Crystal & Symmetry & Theory & Result \\
\hline
CaY2Ni4In2 & C2/m & r2SCAN meta-GGA & nearest neighbours (Ni–Ni) 2.39 Å; nearest neighbours (Ni–In) 2.54 Å; nearest neighbours (Ca–Ni) 2.81 Å; nearest neighbours (Y–Ni) 2.85 Å \\
TlMnCrI6 & P312 & r2SCAN+U+rVV10 & electron density of states mass 0.94 m_e; effective density of conduction states at 300 K 2.3e+19 per cm³; distance to the next conduction band of its spin 0.33 eV; distance to the conduction bottom of the other spin 1.93 eV; hole mass 0.95 m_e; hole density of states mass 0.90 m_e \\
LaMg₉Pd₃ & C2/m, monoclinic & r2SCAN meta-GGA & absorption of a small sphere in water (400 to 700 nm) 26 μm²/μm³; absorption of a small sphere in water (700 to 1350 nm) 3.6 μm²/μm³ \\
Rb₂PbCoF₆ & C2/m, monoclinic & r2SCAN+U & sizes of spin moments (with spin-orbit coupling, Co) 2.64 μB \\
Sr₂ICl₃ & Amm2, orthorhombic & r2SCAN+rVV10 & calculated band gap 4.72 eV \\
CsTl₂NbBr₈ & P2/m, monoclinic & r2SCAN+rVV10 & mean Bader basin volume (Cs) 39.3 Å³; mean Bader basin volume (Tl) 32.0 Å³; mean Bader basin volume (Nb) 12.3 Å³; mean Bader basin volume (Br) 37.5 Å³ \\
TiPd4Cu & C2/m & r2SCAN meta-GGA & quadrupole coupling size (Cu) 21.2 MHz; highest NQR line (Cu) 10.8 MHz \\
CoMn₅Se₁₂ & C2/m, monoclinic & r2SCAN+rVV10 & formation energy -0.61 eV per atom \\
LaBiO₃ & P2₁/m, monoclinic & r2SCAN meta-GGA & electron density of states mass 2.5 m_e; effective density of conduction states at 300 K 9.8e+19 per cm³; distance to the next conduction band 0.26 eV; hole mass 3.5 m_e; hole density of states mass 5.8 m_e; effective density of valence states at 300 K 3.5e+20 per cm³ \\
AgMgScF6 & P-31c & r2SCAN meta-GGA & electron density of states mass 0.66 m_e; effective density of conduction states at 300 K 1.3e+19 per cm³; distance to the next conduction band 0.95 eV; hole mass 10 m_e; hole density of states mass 21 m_e; effective density of valence states at 300 K 2.4e+21 per cm³ \\
Cs2HfTe3O12 & R-3m & r2SCAN meta-GGA & calculated least direct gap with spin-orbit coupling 2.83 eV \\
La₃SeS₂ & P3̄m1, trigonal & r2SCAN+rVV10 & bulk modulus 83 GPa \\